{"formula": "TiGaN2", "sg": "P4/mmm", "xc": "RPA@r2SCAN", "remark": "doubtful: the cell and its end members may not have kept one structure", "enthalpy of mixing ΔH_mix from the Fm-3m end members GaN and TiN [meV/atom]": 160.6}